Simulation summary

formula, symmetry, system, experiment, method, formation energy [eV/atom]
hexagonal Cr₆C₅N, P6̄2m, -, -, r²SCAN, -0.05
orthorhombic YBiTeO₆, P2₁2₁2₁, -, -, HSE06, -1.88
rhombohedral AgBiO₃, R3̄, -, -, r²SCAN, -0.66
rhombohedral YSb₄Te₂, R3̄m, -, -, r2SCAN+D4, -0.57
AgIn8GaAl6O24, P-6m2, -, -, r2SCANh, -2.26
chalcopyrite MgSiAs₂, I4̄2d, -, -, HSE06, -0.39
cubic Mg₁₆HfSi₇O₃₂, P4̄3m, -, -, r2SCAN0, -3.11
LiLa4Te5, I4, -, -, r2SCAN+rVV10, -1.75
tetragonal ordered Hf₂Se₀.₅S₀.₅, P4mm, -, -, r²SCAN, -0.93
trigonal Zr₁₀Ga₄Sn₃N, P31m, nonmagnetic calculation, -, r²SCAN, -0.74
rhombohedral Tl₂Se₃, R3̄m, -, -, r2SCAN+rVV10, -0.18
monoclinic Zn₃Mo₂O₉, P2₁/m, -, -, r²SCAN, -1.93
AcTiGe3, P63/mmc, -, -, r²SCAN, -0.73
tetragonal Sr₂GaRuO₆, I4/m, -, -, r²SCAN, -2.29
cubic Mn₄Pt₁₂B, Im3̄m, -, -, r²SCAN, -0.52
orthorhombic BaBi₂Te₄, Pnma, -, -, r2SCAN+rVV10, -0.79
MgW2N4, R-3m, -, -, r2SCAN+rVV10, -0.52
cubic Ca₃InO, Pm3̄m, -, -, r²SCAN, -1.57
monoclinic Y₃C₄I₂, P2/c, -, -, rev-vdW-DF2, -0.72
rhombohedral K₂Y₃BO₄N₂, R3̄m, -, -, r²SCAN, -2.53
SiTe2, P42/nmc, -, -, HSE06+D3, -0.02
RuPt4, R-3m, -, -, r²SCAN, 0.00
Cu(NO3)2, Pbca, -, Cu(NO3)2 (phase not stated): formation enthalpy -0.349 eV/atom (298 K), r2SCAN+U, -0.46
Ga2CrSe4, P-3m1, -, -, r2SCAN+rVV10, -0.69
AlGeSe, P-3m1, -, -, HSE06+D3, -0.54
trigonal BaMnO₂, P3₁21, -, -, r2SCAN+U, -2.46
orthorhombic La₂BeB₇, Pmc2₁, -, -, r²SCAN, -0.52
cubic Tc₂AlSi, Fm3̄m, -, -, r²SCAN, -0.36